Computed values

1. (010) PtNbSi surface in Pnma, 9.5 Å thick film: HSE06 (remark: doubtful: it includes the strain energy of another functional's geometry) surface formation energy 2.6 J/m^2
2. (001) CoMoGe surface in Pnma, 6.9 Å thick film: HSE06 (remark: doubtful: it includes the strain energy of another functional's geometry) surface formation energy 2.5 J/m^2
3. (010) HgMg2S3 surface in Fdd2, 6.1 Å thick film: PET-OMat-S (machine-learned potential) surface formation energy 0.4 J/m^2
4. (100) Al2Au2Sr surface in I4/mmm, 4.3 Å thick film: HSE06 (remark: doubtful: it includes the strain energy of another functional's geometry) surface formation energy 1.1 J/m^2
5. (11-20) AuRbCsCl surface in R3m, 12.0 Å thick film: r2SCAN surface formation energy 0.2 J/m^2
6. AuCu5 in Cmmm, (100) surface, 7.3 Å film: HSE06 (remark: doubtful: it includes the strain energy of another functional's geometry) surface formation energy 1.3 J/m^2
7. HgZn2Se2Te in P3m1, (11-20) surface, 8.4 Å film: MACE-MPA-0 (machine-learned potential) surface formation energy 0.2 J/m^2
8. (110) TlHgYMg surface in F-43m, 10.2 Å thick film: PBEsol surface formation energy 0.8 J/m^2
9. (110) V3CaO8 surface in C2/m, 9.3 Å thick film: HSE06 (remark: doubtful: it includes the strain energy of another functional's geometry) surface formation energy 1.0 J/m^2
10. (100) PtFe surface in C2/m, 8.6 Å thick film: r2SCAN surface formation energy 1.9 J/m^2
11. (010) ScLa3O6 surface in Amm2, 4.7 Å thick film: MACE-MPA-0 (machine-learned potential) (remark: doubtful: the cell's symmetry or starting geometry may have kept it from a lower structure) surface formation energy 2.0 J/m^2
12. Ta3WMo2 in Cmmm, (100) surface, 4.6 Å film: r2SCAN+SOC surface formation energy 2.8 J/m^2
13. (100) LaBaNO surface in Pca2_1, 11.1 Å thick film: vdW-DF-cx (remark: doubtful: it includes the strain energy of another functional's geometry) surface formation energy 0.8 J/m^2
14. (11-20) Cu3Ag2Pt surface in R3m, 4.1 Å thick film: r2SCAN surface formation energy 1.5 J/m^2
15. (10-11) Pt6ScMg8 surface in R-3, 12.3 Å thick film: optB88-vdW (remark: doubtful: it includes the strain energy of another functional's geometry) surface formation energy 1.3 J/m^2
16. (10-10) Cr2W surface in P6_3/mmc, 8.2 Å thick film: r2SCAN surface formation energy 3.4 J/m^2
17. Ti4NbGe3 in I4/mcm, (101) surface, 9.0 Å film: r2SCAN surface formation energy 1.9 J/m^2
18. Ba2TiSe4 in I4/mmm, (100) surface, 4.9 Å film: r2SCAN+SOC (remark: doubtful: it includes the strain energy of another functional's geometry) surface formation energy 0.3 J/m^2
19. BaCu2Se2 in Pnma, (010) surface, 8.3 Å film: HSE06 surface formation energy 0.5 J/m^2
20. (100) Ir2LaB2C surface in I4/mmm, 7.7 Å thick film: PBEsol surface formation energy 2.2 J/m^2
21. (10-10) delafossite PdRhO2 surface, 3.5 Å thick film: HISS (remark: doubtful: it includes the strain energy of another functional's geometry) surface formation energy 2.1 J/m^2
22. (010) Ca3Sr2Ba4 surface in C2/m, 9.3 Å thick film: r2SCAN surface formation energy 0.4 J/m^2
23. tolovkite (IrSbS) in P2_13, (001) facet, 12.1 Å thick film: r2SCAN+rVV10 surface formation energy 1.5 J/m^2
24. (100) CoScH3 surface in Cmcm, 3.4 Å thick film: r2SCAN surface formation energy 1.3 J/m^2
25. (001) CoHfSi2 surface in Cmcm, 5.8 Å thick film: HSEsol (remark: doubtful: it includes the strain energy of another functional's geometry) surface formation energy 2.0 J/m^2
26. (100) Al2Ni3Co2 surface in C2/m, 7.5 Å thick film: HSE06 (remark: doubtful: it includes the strain energy of another functional's geometry) surface formation energy 2.0 J/m^2
27. (110) AlWTaTi surface in F-43m, 9.0 Å thick film: PBEsol surface formation energy 2.4 J/m^2
28. (110) NiPt2Cs2Se4 surface in Fmmm, 8.5 Å thick film: r2SCAN surface formation energy 0.8 J/m^2
29. (10-11) Zr2Mg surface in C2/m, 8.2 Å thick film: PBEsol surface formation energy 1.4 J/m^2
30. (001) Zn2Fe surface in Cmcm, 6.3 Å thick film: HISS (remark: doubtful: it includes the strain energy of another functional's geometry) surface formation energy 1.1 J/m^2
31. Ag2Zn3Ga2 in C2/m, (100) surface, 17.3 Å film: TM (remark: doubtful: it includes the strain energy of another functional's geometry) surface formation energy 1.2 J/m^2
32. La3Mn2N5 in Immm, (010) surface, 7.5 Å film: PBEsol (remark: not the ground state) surface formation energy 1.3 J/m^2